Formula	Space group	System	Method	Remark	Result
HfO2	Pca21	C on O's site next to Ta on Hf's site, charge -3, at a 4-fold site of O, C1 symmetry, local vibrational mode: the only one, mainly a stretch of Ta-C	PBEsol at r2SCAN's lattice	its lab check passed, but had no case like this	harmonic vibrational frequency 848 cm^-1
α-cristobalite SiO2(101) with 4.9 single silanols per nm²	-	those unreacted O-H bonds that were held in place (4 per cell) around the step O-HfCl3* + H2O → O-HfCl2(OH)* + HCl (earlier: HfCl4 binds at O-H and loses Cl as HCl), 1.6 nm² cell	finite-field PBEsol	not checked against measurements; each bond is taken as a local mode	total integrated IR intensity of their stretching bands before the step (out-of-plane polarization) 161 km/mol
4H-CSi	-	complex formed by F at an interstitial site and a substitutional Be impurity at the Si site, 4H polytype, charge 0, spin 1/2, on the hexagonal site of Si, about Cs symmetry, nucleus: F with 1 C at 1.48 Å and 1 Be at 1.52 Å, part of the defect, 2.29 Å from the atom with the most spin	r2SCAN on HSE06 geometries	in a test radical the isotropic part was over 25% off the all-electron value	isotropic ¹⁹F hyperfine coupling constant 469 MHz; ¹⁹F dipolar hyperfine coupling T (A∥ = A$_{iso}$ + 2T) 35.4 MHz
Ru	P63/mmc	ordered alloy with Hf on 1 of 16 Ru sites, neutral Ru15Hf cell of symmetry P-6m2	RPBE	-	average cell edge a reduced to the host unit cell 2.755 Å; mean c lattice constant per host cell 4.372 Å
reaction MoO(acac)2(OH)* → MoO2(acac)2* + H* on Mo(321)	-	acac: acetylacetonate	optB88-vdW//rev-vdW-DF2	this method puts whole depositions too far uphill	ΔE of reaction with adsorbates at infinite separation -0.34 eV
GaAs (111)B (clean, 2x2 reconstruction)	-	reaction Sb(CH3)3(g) → Sb(CH3)2* + CH3* (dissociative adsorption) at two atoms of one trimer (bare As and bare As), 1.66 nm² cell	rev-vdW-DF2//r2SCAN+rVV10	r2SCAN+rVV10 missed its lab check on barriers; a lower path may exist; other bonds change too	reverse barrier 1.32 eV
amorphous InGaZnO4 of low density (5.24 g/cm³)	-	O vacancy holding one H (charge 0; as H on metal; the missing O was bonded to 2 Ga and 2 Zn; nearest metals Ga at 1.7 Å, Zn at 2.5 Å, Ga at 2.9 Å, In at 3.3 Å and Zn at 3.5 Å)	HSE06	not checked against measurements; a learned potential made the glass	energy with respect to the mean of the two adjacent charge states (positive means this state is never stable) 0.51 eV
amorphous 5:1:3 indium-gallium-zinc oxide	-	O atom (bonded to 3 In; 2.44 Å from the defect) at an O vacancy holding one H (charge -1; as H on metal; the missing O was bonded to 4 In; nearest metals In at 1.8 Å, In at 1.9 Å, In at 2.1 Å, In at 2.8 Å and Ga at 3.7 Å)	LAK on r2SCAN geometries	such values missed their lab check; a learned potential made the glass; it may ionize in a larger cell; metals trap two of the electrons, and in HSE06 such forms are almost never as stable as charge +1	¹⁷O quadrupolar coupling constant C_Q 4.68 MHz
the gas-phase silylation Rh(Me-amd)(CO)2 + Si2H6 → Rh(SiH3)(CO)2 + SiH3N(C(CH3)(NCH3))(CH3)	-	Me-amd: N,N'-dimethylacetamidinate	PBE0-D3(BJ)//ωB97X-D3(BJ)	not checked against measurements	298 K enthalpy of the transition structure for elementary step 1 of 2 on the singlet PES relative to infinitely separated reactants 36.2 kJ/mol
wurtzite GaN	P63mc	Be on Ga's site next to Mg on Ga's site, charge -1, spin 1/2, about C1 symmetry	DD-PBE0 on HSE06 geometries	-	total spin-up minus spin-down population of the Be atoms 0.00 electrons; total spin-up minus spin-down population of the Ga atoms -0.01 electrons; total spin-up minus spin-down population of the Mg atoms 0.03 electrons; total spin-up minus spin-down population of the N atoms 0.98 electrons
Al$_3$Ni$_2$	#164	one Br atom captured by the Ni monovacancy	RPBE on rescaled r2SCAN geometries	not checked against measurements; the lowest interstitial has a host atom off its site, which may take a high barrier to reach	log₁₀ c$_v$ for 50% Br trapping at 100 °C (c$_v$ in vacancies per host atom) -17.5; log₁₀ c$_v$ for 50% Br trapping at 400 °C (c$_v$ in vacancies per host atom) -9.6; log₁₀ c$_v$ for 50% Br trapping at 800 °C (c$_v$ in vacancies per host atom) -5.9
amorphous InZnO_x (In/Zn = 1/2)	-	Zn atom (bonded to 4 O at 1.92 to 2.04 Å) (the higher in coupling of 2 such), defect-free, quenched sample 7	r2SCAN	such values missed their lab check; a learned potential made the glass	⁶⁷Zn quadrupolar coupling constant C_Q 15.3 MHz; EFG asymmetry parameter η 0.33